Calculated properties

compound & symmetry & theory & first-step weight loss due to O2 release [%] \\
\hline
romarchite (OSn) & - & r2SCAN+rVV10 & 11.9 \\
monoclinic BiCaClO4Si & P2/c & r2SCAN+rVV10 & 6.4 \\